Simulation summary

- the aqueous cleavage of the Zr-O bond of Zr(OH)3-OZr(OH)3 (a cluster model of ZrO2) by H2O2 (keeping its O-O bond), 3 further explicit waters, etchant at 1 mol/L, a path on which the metal first binds the new group: r2SCAN-D4/SMD//B3LYP-D4 (remark: this method missed its lab check; the metal has fewer neighbors than in many solids, so may react far more easily than its film; the metal may hold too few waters; ωB97M-V's barriers on metals are below measured ones; forms with a further bridge, which can be much lower, were left out) Gibbs free energy barrier at 25 °C (largest rise from the reactants or any preceding minimum) 56.8 kJ mol⁻¹, log10 of the Eyring rate constant per bond (s⁻¹) at 25 °C and 1 M etchant 2.8
- HF-induced Si–N bond scission at the Si(NH₂)₂-NH unit of the silicon nitride model ring Si(NH₂)₂NH(SiH₂NH) in water, 1 M etchant, 3 more waters treated explicitly, associative channel: LC-ωPBE-D3(BJ)/SMD//B3LYP-D4 (remark: this method missed its lab check; probably overstates the barrier, as another protonated group would leave first; ωB97M-V's Si-N barriers are far below those from measured etch rates) Gibbs free energy barrier at 25 °C (largest rise from the reactants or any preceding minimum) 17.9 kJ mol⁻¹, log10 of the Eyring rate constant per bond (s⁻¹) at 25 °C and 1 M etchant 9.7
- Si-C cleavage by HF(aq) in Si(OH)₃-CH₂SiH₃ (cluster model for SiC or SiCO), microsolvated by 2 additional H2O, c(etchant) = 1 mol/L, dissociative path: ωB97M-V/SMD//B3LYP-D4 (remark: this method missed its lab check) Gibbs free energy barrier at 25 °C (largest rise from the reactants or any preceding minimum) 160.3 kJ mol⁻¹, log10 of the Eyring rate constant per bond (s⁻¹) at 25 °C and 1 M etchant -15.3, log_10 of the per-bond second-order Eyring rate constant (M⁻¹ s⁻¹) at 25 °C in the dilute limit -15.3
- aqueous-phase hydrolysis of the In-N linkage by water in the In(OH)F(H₂O)-NHIn(OH)₂(H₂O) cluster representing InN, hydrolysis in pure water, 3 additional explicit water molecules: ωB97M-V/SMD//B3LYP-D4 (remark: this method missed its lab check; the metal has fewer neighbors than in many solids, so may react far more easily than its film; the metal may hold too few waters; ωB97M-V's barriers on metals are below measured ones; forms with a further bridge, which can be much lower, were left out) Gibbs free energy barrier at 25 °C (largest rise from the reactants or any preceding minimum) 67.5 kJ mol⁻¹, log10 of the pseudo-first-order Eyring rate constant per bond in s⁻¹ at 25 °C in pure water 1.0
- aqueous oxidation of the Si-P bond of SiH2(OH)-PH2 (a cluster model of phosphorus-doped silicon) by peracetic acid, extra explicit H2O: 3, etchant: 1 mol/L, reaction type: multistep oxidation: r2SCAN-D4/SMD//B3LYP-D4 (remark: this method missed its lab check; B3LYP-D4 and ωB97M-V disagree, so the saddle may be misplaced) Gibbs free energy barrier at 25 °C (largest rise from the reactants or any preceding minimum) 46.6 kJ mol⁻¹, log10 of the Eyring rate constant per bond (s⁻¹) at 25 °C and 1 M etchant 4.6
- aqueous cleavage of the Si-Si bond of SiH2(OH)-SiH2CH3 (a cluster model of carbon-doped silicon) by water, direct mechanism in pure water, no adduct, 3 extra explicit H2O: LC-ωPBE-D3(BJ)/SMD//B3LYP-D4 (remark: this method missed its lab check) Gibbs free energy barrier at 25 °C (largest rise from the reactants or any preceding minimum) 146.5 kJ mol⁻¹, log10 of the pseudo-first-order Eyring rate constant per bond in s⁻¹ at 25 °C in pure water -12.9
- aqueous cleavage of the B-O bond of B(OH)2-OSi(OH)3 (a cluster model of borosilicate glass) by water (helped by F⁻), 1 M etchant, 3 more waters treated explicitly, associative channel: ωB97M-V/SMD//B3LYP-D4 (remark: this method missed its lab check) Gibbs free energy barrier at 25 °C (largest rise from the reactants or any preceding minimum) 41.3 kJ mol⁻¹, log10 of the Eyring rate constant per bond (s⁻¹) at 25 °C and 1 M etchant 5.6, log_10 of the per-bond second-order Eyring rate constant (M⁻¹ s⁻¹) at 25 °C in the dilute limit 5.6
- aqueous-phase Si–H scission of Si(OH)₃-H by HF, 1 M etchant, 3 more waters treated explicitly, associative channel: r2SCAN-D4/SMD//B3LYP-D4 (remark: this method missed its lab check) Gibbs free energy barrier at 25 °C (largest rise from the reactants or any preceding minimum) 50.8 kJ mol⁻¹, log10 of the Eyring rate constant per bond (s⁻¹) at 25 °C and 1 M etchant 3.9
- OH⁻-mediated Si–N bond breaking in the Si(NHSiH₃)F₂-NHSiH₃ cluster model of silicon nitride in water, 1 M etchant, 3 more waters treated explicitly, associative channel: ωB97M-V/SMD//B3LYP-D4 (remark: this method missed its lab check; ωB97M-V's Si-N barriers are far below those from measured etch rates) Gibbs free energy barrier at 25 °C (largest rise from the reactants or any preceding minimum) 55.0 kJ mol⁻¹, log10 of the Eyring rate constant per bond (s⁻¹) at 25 °C and 1 M etchant 3.2
- silicon nitride wet-etch step in which aqueous H₃O⁺ breaks the Si-N bond of the model cluster Si(NHSiH₃)₂F-NHSiH₃ by acid hydrolysis, 1 M etchant, 3 more waters treated explicitly, associative channel: DLPNO-CCSD(T)/CBS//B3LYP-D4 plus ωB97M-V/SMD solvation (remark: this method missed its lab check; ωB97M-V's Si-N barriers are far below those from measured etch rates) Gibbs free energy barrier at 25 °C (largest rise from the reactants or any preceding minimum) 47.8 kJ mol⁻¹, log10 of the Eyring rate constant per bond (s⁻¹) at 25 °C and 1 M etchant 4.4
- wet-etch step in which aqueous HF₂⁻ breaks the Sc-O bond of the Sc₂O₃ cluster model Sc(OH)₂(H₂O)-OSc(OH)₂(H₂O), 3 additional explicit water molecules, 1 M etchant, alternative to the lowest pathway found, incoming group binds to the metal first: LC-ωPBE-D3(BJ)/SMD//B3LYP-D4 (remark: this method missed its lab check; the metal has fewer neighbors than in many solids, so may react far more easily than its film; the metal may hold too few waters; ωB97M-V's barriers on metals are below measured ones; forms with a further bridge, which can be much lower, were left out) Gibbs free energy barrier at 25 °C (largest rise from the reactants or any preceding minimum) 51.8 kJ mol⁻¹
- aqueous cleavage of the Si-N bond of Si(NHSiH3)2F-NHSiH3 (a cluster model of silicon nitride) by HO2⁻ (keeping its O-O bond), 1 M etchant, 3 more waters treated explicitly, associative channel: ωB97M-V/C-PCM//B3LYP-D4 (remark: this method missed its lab check; ωB97M-V's Si-N barriers are far below those from measured etch rates) Gibbs free energy barrier at 25 °C (largest rise from the reactants or any preceding minimum) 45.7 kJ mol⁻¹, log10 of the Eyring rate constant per bond (s⁻¹) at 25 °C and 1 M etchant 4.8
- Si-O scission by HF₂⁻ (aqueous, HSQ cluster model SiH₂(OH)-OSiH₃), 1 M etchant, 3 more waters treated explicitly, associative channel: ωB97M-V/SMD//B3LYP-D4 (remark: this method missed its lab check) Gibbs free energy barrier at 25 °C (largest rise from the reactants or any preceding minimum) 41.4 kJ mol⁻¹, log10 of the Eyring rate constant per bond (s⁻¹) at 25 °C and 1 M etchant 5.5, log_10 of the per-bond second-order Eyring rate constant (M⁻¹ s⁻¹) at 25 °C in the dilute limit 5.5
- aqueous cleavage of the Si-N bond of SiH-NH at a corner of the cage Si4(NH)6, whose other corners bear H (a cluster model of silicon nitride) by water, 3 further explicit waters, in pure water, a second alternative to the lowest path found, associative path: ωB97M-V/C-PCM//B3LYP-D4 (remark: this method missed its lab check; ωB97M-V's Si-N barriers are far below those from measured etch rates) Gibbs free energy barrier at 25 °C (largest rise from the reactants or any preceding minimum) 85.8 kJ mol⁻¹
- the aqueous cleavage of the Si-Si bond of Si(SiH3)(CH3)(OH)-SiH3 (a cluster model of silicon with carbon) by water, 3 further explicit waters, in pure water, an alternative to the lowest path found, direct path with no adduct: ωB97M-V/SMD//B3LYP-D4 (remark: this method missed its lab check) Gibbs free energy barrier at 25 °C (largest rise from the reactants or any preceding minimum) 107.0 kJ mol⁻¹
- H₂PO₄⁻-mediated Si–N bond breaking in the SiF₃-N(SiH₃)₂ cluster model of silicon nitride in water, with 3 extra explicit solvent waters and 1 molar etchant, a second alternative (associative) to the lowest-lying pathway found: ωB97M-V/C-PCM//B3LYP-D4 (remark: this method missed its lab check; ωB97M-V's Si-N barriers are far below those from measured etch rates) Gibbs free energy barrier at 25 °C (largest rise from the reactants or any preceding minimum) 50.9 kJ mol⁻¹